Simulation summary

non-crystalline In-Zn oxide of metal composition In:Zn = 1:2, O atom (bonded to 3 Zn; 3.77 Å from the defect) at interstitial H (charge -1; as a hydroxyl; nearest metals Zn at 2.5 Å, Zn at 2.5 Å, In at 2.5 Å, Zn at 2.6 Å and Zn at 2.8 Å)
functional: r2SCAN
remark: such values missed their lab check; a learned potential made the glass; metals trap two of the electrons, and in HSE06 such forms are almost never as stable as charge +1; the sign means little, as η is near 1
¹⁷O quadrupole coupling constant (C_Q): 3.04 MHz
quadrupole asymmetry parameter η: 0.91

a Ga dangling bond (backed by two As and one O) near the interface of Al2O3 on Ga-terminated GaAs(001), 0.5 Å into the GaAs from interface 2, the lower cation-terminated (001) face of GaAs against Al2O3, total charge 0, reaction: Ga• + HF → Ga-F + H
functional: HISS
remark: one path at one site in one model; the released atom ends up bonded, not free; not checked against measurements
forward energy barrier: 0.10 eV
energy of the transition state relative to the final state: 1.44 eV
energy difference between final and initial states, E_f − Ei: -1.34 eV

bare RuAl(110), I atom (in I3Ti; bonded to Ti, and to 2 Ru of the surface; one of 2 alike) of reacted TiI4 (split into I3Ti (on Al and Ru) and I (on Al and Ru)), coverage 1.00 per nm²
functional: PBEsol ΔSCF on r2SCAN+rVV10 geometries
remark: its lab check passed, but had no case like this; other products may be lower
I 3d5/2 XPS peak position on a Fermi-referenced binding-energy scale calibrated with one measured line: 619.83 eV

amorphous In-Ga-Zn oxide (In:Ga:Zn = 1:2:1), Zn atom (neighbours O at 1.86, 1.87 and 1.94 Å; nearest metal Zn at 2.78 Å; 2.64 Å from the defect) at interstitial H (charge 0; as H on metal; nearest metals Zn at 1.7 Å, Zn at 2.6 Å, Ga at 2.9 Å, Ga at 3.2 Å and Zn at 3.3 Å)
functional: HSE06 on r2SCAN geometries
remark: a learned potential made the glass; the structure isn't a minimum in HSE06; this form is never the stable one in HSE06
l = 0 component of the spin population in the atom's PAW augmentation sphere: -0.004 electrons
atomic p spin population (PAW sphere): -0.004 electrons
spin-up minus spin-down d occupation in the atom's PAW sphere: 0.002 electrons

clean Ru(0001), (1-ethyl-1,4-cyclohexadiene)(ethylbenzene)ruthenium adsorbed on a full inhibitor layer of pyridine (bound by pyridine → pyridine*; 2.5 per nm²), less one molecule per cell,, at a gas pressure of 10 Pa, in a 1.57 nm² simulation cell
functional: transition-state theory on r2SCAN+rVV10
remark: not checked against measurements; with estimated vibrations
log10 of the equilibrium fractional coverage by the intact molecule at 250 °C, ignoring reactions: 0.0

the transition state of the gas-phase silylation WBr5 + SiH4 → W(SiH3)Br4 + HBr, doublet path
functional: ωB97X-D3(BJ)
remark: a structure keeps a stray imaginary mode
breaking tungsten–bromine bond distance: 3.03 Å
Mayer bond order of the breaking W–Br bond: 0.34
breaking hydrogen–silicon bond distance: 2.07 Å
Mayer bond order of the breaking H–Si bond: 0.08
W···Si separation in the nascent bond: 2.62 Å
MBO of the forming W–Si bond: 0.86

Pt-substituted tetragonal MoSi2(112) (Si-terminated, one Si → Pt, site depth 2.5 Å)
functional: r2SCAN+rVV10 on rescaled rev-vdW-DF2 geometries
remark: the same calculation in rev-vdW-DF2 missed its lab check on pure metals
Pt-for-Si substitution energy vs. solid platinum and silicon: 1.77 eV
segregation energy relative to the equivalent site 4.4 Å below the surface (negative if this site is favored): -0.60 eV

dissociation of adsorbed cyclo[C(CH2CH3)(SiCl)CHCHCHCH] into adsorbed EtCp and SiCl on the Ni/Si-terminated (111) surface of NiSi
functional: optB88-vdW//rev-vdW-DF2
remark: not checked against measurements; the surface itself rearranges
energy of reaction with all species adsorbed separately: -0.78 eV

full-Heusler HfNi2Sn, r2SCAN-optimized geometry
functional: HSE06
G/A (ballistic) across (001): 0.457 ×10¹⁵ S/m²
G/A (ballistic) across (110): 0.476 ×10¹⁵ S/m²
G/A (ballistic) across (111): 0.495 ×10¹⁵ S/m²

clean Si0.5Ge0.5(100)-p(2×2) with buckled dimers, surface Ge atom (bonded to 3 Si, and to Al of the adsorbate; 0.3 Å below the adsorbate-free surface's top heavy atom) beside reacted AlEt3 (split into C4H10Al (on Ge) and C2H5 (on Si)), 0.82 nm⁻² coverage
functional: r2SCAN on r2SCAN+rVV10 geometries
remark: one random arrangement of the alloy; other products may be lower
ground-state QTAIM charge of Ge: -0.77 e
atoms-in-molecules (AIM) charge on Ge with the core vacancy present and its charge counted: -1.23 e

bare monoclinic HfO2(-111), ordered monolayer of the carboxylic acid C13H23F3O2 (R-COOH → RCOO* + H*, R = 12,12,12-trifluorododecyl, H* on a surface anion)
functional: optB88-vdW on rev-vdW-DF2 geometries
remark: this kind of calculation missed its lab check
coverage Γ with the lowest energy per adsorbed molecule (2.29 or 4.58): 2.29 molecules/nm²

second transition state in the aqueous cleavage of the Si-N bond of Si(NH2)3-NHSiH3 (a cluster model of silicon nitride) by F⁻ with NH4⁺, 3 further explicit waters, etchant at 1 mol/L, its parts already together, associative path; at this point: H transfer
functional: B3LYP-D4/C-PCM
internuclear distance of the scissile Si–N bond to the leaving group: 1.940 Å
magnitude of the imaginary frequency ν‡: 1121 cm^-1

HF-modified wurtzite ZnO(10-10) (0.7 molecules/nm² adsorbed on the clean surface), 1.34 nm² supercell
functional: HSE06//r2SCAN+rVV10
ΔV_vac relative to the unmodified surface, referenced to the bulk-like potential in the slab interior: 0.06 eV

a single Au adatom on Ag(111), unreacted with the surface
functional: RPBE
remark: the same calculation in r2SCAN+rVV10 missed its lab check
Eb = E_slab + E_atom − E_slab+atom: 2.13 eV

W (Im-3m), I bound to a monovacancy
functional: RPBE on rescaled r2SCAN geometries
remark: not checked against measurements; the small cell strains the interstitial, raising its energy
log₁₀ cv for 50% I trapping at 100 °C (cv in vacancies per host atom): -163.7
log₁₀ cv for 50% I trapping at 400 °C (cv in vacancies per host atom): -90.5
log₁₀ cv for 50% I trapping at 800 °C (cv in vacancies per host atom): -56.6

uncovered (111) face of CoSi2 with a terminal silicon–cobalt–silicon trilayer, C atom (in CO; bonded to O, and to Co of the surface) of reacted Co(CO)3(NO) (split into C2CoNO3 (on Co and Si) and CO (on Co)), 0.91 nm⁻² coverage
functional: r2SCAN on r2SCAN+rVV10 geometries
remark: other products may be lower
ground-state QTAIM charge of C: 0.84 e
atoms-in-molecules (AIM) charge on C with the core vacancy present and its charge counted: 0.14 e
adsorbate Bader electron gain in the core-hole state (overstates charge transfer): 1.10

surface step TiHBr3* + H* ⟶ TiBr3* + H2* on Al3Ti(110) terminated by Al
functional: rev-vdW-DF2
remark: this method puts whole depositions too far uphill; the program warned about an electronic state
energy of reaction with all species adsorbed separately: 0.60 eV

low-density amorphous InGaZnO4 (5.24 g/cm³), In atom (bonded to 5 O at 2.04 to 2.31 Å), pristine, quenched model 4
functional: r2SCAN
remark: such values missed their lab check, which had only other elements; a learned potential made the glass
¹¹⁵In quadrupole coupling C_Q (eQV_zz/h): -372 MHz
quadrupole asymmetry parameter η: 0.57

hydroxylated α-Al2O3(0001) surface with 15.3 bridging OH groups per nm², C atom (in C5H5Ru; bonded to H, 2 C and Ru; one of 5 alike) of the adsorbed product of the step O-H* + RuCp2 → O-Ru(C5H5)* + CpH, 0.73 nm⁻² coverage
functional: HSE06 ΔSCF on r2SCAN+rVV10 geometries
remark: not checked against measurements; the product may have lower forms
core-level C 1s binding-energy shift (relative to C bonded to H, 2 C and Ru in gaseous RuCp2): -1.37 eV

H-saturated Si(100)-2×1 (two H per dimer, one on each Si), reaction Si-H* + GaEt3 → Si-GaEt2* + C2H6 (ligand exchange on a hydrogen-ended surface), cell area 1.18 nm²
functional: r2SCAN+rVV10
remark: not checked against measurements
activation energy from the adsorbed state: 0.90 eV
ΔETS (vs. separated reactants): 0.25 eV
backward activation energy from the adsorbed product complex: 1.59 eV
overall activation energy (maximum energy increase from any state to any later state, including desorption): 0.90 eV

single Cu adatom on Cu(111) with 25% of the surface-layer atoms replaced by Pt
functional: r2SCAN+rVV10
remark: the added element's arrangement is assumed
nearest Cu neighbor distance at the minimum-energy binding site: 2.37 Å
had at the global-minimum site (zero at the clean surface's outermost atom): 1.87 Å
atoms-in-molecules (AIM) charge at the lowest-energy site: 0.18 e
size of the adatom's Hirshfeld spin moment at its lowest-energy binding site: 0.00 μ_B

electron-impact ion-pair formation from gas-phase InF3 giving InF2⁺ and F⁻
functional: ωB97M-V//ωB97X-D3(BJ)
remark: not checked against measurements
reaction threshold energy from thermochemistry at 0 K: 10.01 eV

amorphous HfO2 on amorphous InGaZnO4, O atom (bonded to 3 In at 2.07 to 2.18 Å; 2.2 Å from the defect's centre; 4.3 Å into the amorphous InGaZnO4 from the interface) at an O vacancy (charge +2; 5.2 Å into the amorphous InGaZnO4 from the interface) in a stack
functional: HSE06
remark: one small model of the interface; includes a wider rearrangement of the stack; atoms move off their sites
ground-state IAO charge of O: -0.83 e

reaction Ir(EtCp)(cod)(g) + 15 (CH3)2NNH2(g) → Ir(s) + 15 CH3NCH2(g) + 15 HCN(g) + 51/2 H2(g), cod: 1,5-cyclooctadiene
functional: rev-vdW-DF2
remark: this method missed its lab check, putting depositions too far uphill
electronic contribution to the reaction energy: 28.49 eV
thermodynamic driving force as ΔG of reaction at 200 °C, each gas at 1 bar: -6.64 eV
thermodynamic driving force as ΔG of reaction at 300 °C, each gas at 1 bar: -12.41 eV
thermodynamic driving force as ΔG of reaction at 400 °C, each gas at 1 bar: -18.26 eV